In experiments on Fe0.5Ni0.5 (alloy, Fm-3m), the saturation moment per atom is 1.56 μB (single crystal, 300 K, disordered, volume magnetization). We ran revPBE on L10 NiFe (P4/mmm) and found that its net magnetic moment μ is 1.7 μB per atom.
When BiAlS3 (R3c, rhombohedral) is calculated with PBE+D3(BJ), the formation energy per atom is -0.8 eV per atom.
When RbCuAlN2 (P-4m2, tetragonal) (ε_biax = +1% in the (001) plane) is calculated with PBE, the a-axis lattice constant is 3.721 Å, the unit-cell edge length c is 6.319 Å, the theoretical density is 3.871 g/cm^3, the mean nearest-neighbour distance is 2.208 Å, the smallest first-neighbour distance of copper is 1.989 Å and the maximum distance from Cu to its first-shell neighbors is 1.989 Å.
We ran PBE on Ba2SrTi3O9 (Cm, monoclinic) (ε_biax = +1% in the (001) plane) and found that its elastic strain energy is 1.755 meV atom⁻¹ and its direction-averaged in-plane stress σ_ip (positive for tension) is 2.449 GPa.